Computed values

Calculations on Hf3ZrN4Cl4 [Cm] with SevenNet-l3i5+D3(BJ) (machine-learned potential) yield a lowest zone-centre optic mode frequency (negative when imaginary) of 89.05 1/cm.
With PET-OMat-S (machine-learned potential), we obtain for RuNiAl3 [I4mm] a lowest zone-centre optic mode frequency (negative when imaginary) of 151.8 1/cm.
Calculations on Li2FeNiO4 [I-4m2] with PET-OMat-S (machine-learned potential) yield a lowest zone-centre optic mode frequency (negative when imaginary) of 126.0 1/cm.
Calculations on MnFe2Ni3 [P2/m] with PET-OMat-S (machine-learned potential) yield a lowest zone-centre optic mode frequency (negative when imaginary) of 113.3 1/cm.
Calculations on Co3Ni2 [C2/m] with MEAM (force field) yield a lowest zone-centre optic mode frequency (negative when imaginary) of 201.1 1/cm.
Calculations on BaSrF4 [Pmn21] with PET-MAD-S 1.6 (machine-learned potential) yield a lowest zone-centre optic mode frequency (negative when imaginary) of 50.01 1/cm.
Calculations on Zn2SeTe [P3m1] with PW91 yield a lowest zone-centre optic mode frequency (negative when imaginary) of 33.49 1/cm.
With DFT (PBE), we obtain for Ta2Ga3 [P4/m] a lowest zone-centre optic mode frequency (negative when imaginary) of 87.02 1/cm.
Calculations on SnSi2CGe2 [P3m1] with PET-MAD-S 1.6 (machine-learned potential) yield a lowest zone-centre optic mode frequency (negative when imaginary) of 71.12 1/cm.
With PET-OMat-S (machine-learned potential), we obtain for HfZrN2 [P-6m2] a lowest zone-centre optic mode frequency (negative when imaginary) of 145.1 1/cm.
With PET-MAD-S 1.6 (machine-learned potential), we obtain for HfTa2C3 [P-3m1] a lowest zone-centre optic mode frequency (negative when imaginary) of 97.77 1/cm.
Calculations on Co2Cu3 [Immm] with MEAM (force field) yield a lowest zone-centre optic mode frequency (negative when imaginary) of 110.3 1/cm.